DFT results

According to DFT (PBEsol), the band of the C-C stretch of CH bonded to two C (mixed with the bend of CH bonded to two C; the 3rd highest in wavenumber of 3 such; one mode per cell) at the reacting site after the step aniline → NHPh* + H* (aniline dissociates at a bond to H) on bare Cu(111) (0.9 nm² cell) (remark: the product may have lower forms) has a bond length averaged over the stretching bonds of 1.398 Å.
According to r²SCAN+rVV10, the band of the Si-N stretch of NH2 bonded to Si (mixed with the motion of the slab's own bonds; one mode per cell) at the reacting site after the step N-H* + HfCp(NMe2)3 → N-Hf(C5H5)(NMe2)2* + HNMe2 on (0001) surface of β-Si₃N₄ bearing 6.0 NH₂ and 6.0 NH per square nanometer (1.5 nm² cell) (remark: the product may have lower forms) has a bond length averaged over the stretching bonds of 1.721 Å, a Cartesian force constant of the bonded pair projected onto the bond axis of 20.6 eV/Å² and a relative weight of the specified vibration in the band of 48 %.
At the r²SCAN+rVV10 level, the band of the symmetric N-H stretch of NH2 bonded to Si (the lower in wavenumber of 2 such; one mode per cell) at the reacting site after the step N-H* + MoO2Cl2 → N-MoO2Cl* + HCl on Si(100)-(2×1), with one NH2 and one H on each dimer, and every NH2 on the same side of the row (1.2 nm² cell) (remark: the product may have lower forms) shows a bond length averaged over the stretching bonds of 1.016 Å and a Cartesian force constant of the bonded pair projected onto the bond axis of 40.7 eV/Å².
At the r²SCAN+rVV10 level, the band of the O-H stretch of hydrogen-bonded OH bonded to Si (the lower in wavenumber of 2 such; 7 modes per cell) on α-quartz SiO2(0001) with 9.7 geminal silanols per nm² (1.4 nm² cell) shows a bond length averaged over the stretching bonds of 0.979 Å, a Cartesian force constant of the bonded pair projected onto the bond axis of 41.3 eV/Å² and a length of the H···O hydrogen bond of 1.80 Å.
According to DFT (PBEsol), the band of the Al-O stretch of OH bonded to two Al (mixed with the bend of OH bonded to two Al; motion of the slab's own bonds; 5 modes per cell) at the reacting site before the step O-H* + O-HfCl3* → (O)2HfCl2* + HCl (earlier: HfCl4 binds at O-H and loses Cl as HCl) on hydroxylated α-Al2O3(0001), with 15.3 bridging OH per nm² (1.4 nm² cell) has a bond length averaged over the stretching bonds of 1.813 Å.
At the r²SCAN+rVV10 level, the band of the antisymmetric Ru-N stretch of NH2 bonded to two Ru (one mode per cell) at the reacting site after the step NH3 → NH2* + H* (NH3 dissociates at a bond to H) on Ru(0001) (clean) (1.0 nm² cell) (remark: the product may have lower forms) shows a bond length averaged over the stretching bonds of 2.107 Å and a Cartesian force constant of the bonded pair projected onto the bond axis of 7.3 eV/Å².
According to DFT (PBEsol), the band of the O-H stretch of weakly hydrogen-bonded OH bonded to three Mg (3 modes per cell) at the reacting site after the step O-H* + SiMe3(NMe2) → O-SiMe3* + HNMe2 on hydroxylated MgO(111), with 13.1 bridging OH per nm² (0.9 nm² cell) (remark: the product may have lower forms) has a bond length averaged over the stretching bonds of 0.963 Å.
At the rev-vdW-DF2 level, the band of the C-C stretch of CH bonded to C and Si (one mode per cell) at the reacting site after the step C2H2(g) → C2H2* (at the two atoms of one dimer (bare Si and bare Si)) on otherwise H-covered 3C-SiC(001)-2×1 (1.5 nm² cell) (remark: the product may have lower forms) shows a bond length averaged over the stretching bonds of 1.365 Å.
According to DFT (PBEsol), the band of the antisymmetric Si-H stretch of SiH3 bonded to Si (one mode per cell) at the reacting site after the step Si2H6(g) → Si2H5* + H* (at neighbouring atoms of two dimers in one row (bare Ge and bare Ge)) on clean Ge(001)-(2×1) surface (2.6 nm² cell) (remark: the product may have lower forms) has a bond length averaged over the stretching bonds of 1.500 Å.
At the r²SCAN+rVV10 level, the band of the C-C stretch of CH3 bonded to C (mixed with the skeletal bend at Zn bonded to C and two O; one mode per cell) at the reacting site after the step O-H* + ZnEt2 → O-ZnEt* + C2H6 on hydroxylated monoclinic HfO2(-111), with 2.3 terminal OH and 2.3 bridging OH per nm² (1.3 nm² cell) (remark: the product may have lower forms) shows a bond length averaged over the stretching bonds of 1.535 Å, a Cartesian force constant of the bonded pair projected onto the bond axis of 17.3 eV/Å² and a relative weight of the specified vibration in the band of 58 %.
According to rev-vdW-DF2, the band of the N-N stretch of NH bonded to Al and N (mixed with the skeletal bend at Al bonded to four N; one mode per cell) at the reacting site after the step N2H4(g) → N2H3* + H* (at two bonded surface atoms (bare Al and bare N)) on clean AlN(10-10) (1.2 nm² cell) (remark: the product may have lower forms) has a bond length averaged over the stretching bonds of 1.478 Å.
At the DFT (PBEsol) level, the band of the Ga-H stretch of GaH bonded to three N (9 modes per cell) on GaN(0001), with H on three in four of the top Ga atoms (1.0 nm² cell) (remark: the slab has an unscreened polarization field) shows a bond length averaged over the stretching bonds of 1.554 Å.